First-principles data

When V5RuGe2 in P-4m2 is calculated with HSE06 hybrid DFT (remark: without LO-TO splitting), the highest zone-center phonon is 313 cm-1.